* Cu₂O(100) with 5.6×10¹⁴ cm⁻² bridging OH (copper native oxide model), reaction AlMe3 → AlMe2* + Me* (AlMe3 = trimethylaluminium), 1.43 nm² surface unit cell: r²SCAN+rVV10 (remark: the saddle covers only part of the step) Al–O separation at the saddle point for the bond that forms 1.82 Å, C–Cu separation at the saddle point for the bond that forms 1.98 Å, dTS(Al–C) of the bond cleaved in the reaction 2.21 Å, lower bound on the saddle-point imaginary frequency 167 cm⁻¹